Crystal, Case, Functional, Remark, Result
the reaction Al(CH3CH(CH2)CH3)(iPr-amd)* → Al(CH3CH(CH2)CH3)* + iPr-amd* on Al/Co-terminated CoAl(110), "iPr-amd: N,N'-diisopropylacetamidinate", r2SCAN+rVV10//rev-vdW-DF2, this method puts whole depositions too far uphill; the slab's lower magnetic state isn't used, reaction energy with each species adsorbed separately -0.15 eV
the reaction SiBrI* → SiBr* + I* on Si-terminated hexagonal MoSi2(10-11), -, RPBE//rev-vdW-DF2, not checked against measurements; the surface itself rearranges, reaction energy with each species adsorbed separately -0.57 eV
reaction cyclo[CH(SiH2)CHCHCHCH]* → cyclo[CH(SiH)CHCHCHCH]* + H* on Si-terminated C49-TiSi2(021) (axes a < c < b), -, rev-vdW-DF2, not checked against measurements, reaction energy with each species adsorbed separately -0.43 eV
reaction Ni(Cp)* → Ni* + (Cp)* on Ni-terminated δ-Ni2Si(100) (axes b < a < c), -, r2SCAN+rVV10//rev-vdW-DF2, this method puts whole depositions too far uphill, reaction energy with each species adsorbed separately 0.47 eV
*CH₃NHC → *CH₃NC + *H over Ru(0001), -, rev-vdW-DF2, not checked against measurements, reaction energy with each species adsorbed separately 0.15 eV
reaction Co(iPr-amd)* → Co(CH3CH(CH3)NC(CH3)NC(CH3)CH3)* + H* on Co/Si-terminated CoSi(100), "iPr-amd: N,N'-diisopropylacetamidinate", optB88-vdW//rev-vdW-DF2, this method puts whole depositions too far uphill, reaction energy with each species adsorbed separately 0.20 eV
otherwise H-passivated 4H-SiC(0001̄) surface with bilayer-high steps, "reaction SiCl2(g) → SiCl2* (addition to dangling bonds; the Si atom bridges the two sites) at two neighbouring atoms of a step's edge (bare Si and bare Si), A = 2.62 nm² per surface cell", r2SCAN+rVV10, not checked against measurements; a structure isn't fully relaxed; its electronic state is in doubt, "reaction energy with the separated reactants as the zero of energy, to the product -3.41 eV"
elementary step cyclo-CH(O)CHCHCHCH* → (Cp)* + O* over Rh(211), -, RPBE//rev-vdW-DF2, not checked against measurements, reaction energy with each species adsorbed separately -0.92 eV
"SiHCl* ⟶ SiCl* + H* at the Si-terminated (011) facet of RhSi (MnP structure type, lattice constants b < a < c)", -, r2SCAN+rVV10//rev-vdW-DF2, not checked against measurements, reaction energy with each species adsorbed separately 0.09 eV
"ring-opening step C6(ring, ad) → C6(chain, ad) on the Al-terminated Al₃Ti(110) slab", "chain-C6: a chain of bare carbon atoms, ring-C6: a ring of bare carbon atoms", optB88-vdW//rev-vdW-DF2, not checked against measurements; the surface itself rearranges, reaction energy with each species adsorbed separately -0.38 eV
amorphous SiO₂ with 4.1 OH/nm², "reaction OH* + APTES → C9H22NO3Si* + H2O (APTES = (3-aminopropyl)triethoxysilane), A = 1.45 nm² per cell", rev-vdW-DF2//r2SCAN+rVV10, not checked against measurements; one patch of a glass that a learned potential made; the slab has a lower form, "reaction energy before product desorption, relative to the separated reactants -1.05 eV; energy of the separated products relative to the separated reactants -0.15 eV; product desorption energy 0.90 eV"
Mo(110) with 3.6 F per nm² on its terrace, "etch step *MoOF2 + *F → MoOF3(g) (the Mo is an adatom, and takes F from the terrace), 1.12 nm² cell", RPBE//r2SCAN+rVV10, not checked against measurements; the open-shell product is less sure, reaction energy to the separated products 2.66 eV; E_des of the product from its lowest-energy adsorbed state found 2.56 eV